Simulation summary

RPBE run on substitutional Mn on an Si site at the coincidence interface between tetragonal WSi2(110) and Si-terminated cubic 3C-SiC(111), one solute atom per 0.71 nm², matched at 4:9 surface cells, rotated by 0.2°, SiC strained by -1.7% and -2.5% (remark: not checked against measurements; an idealized interface, with no sites tried inside the SiC) finished: min E_seg vs. substitutional solute in bulk WSi2 (E_seg < 0: segregation favored) = -1.03 eV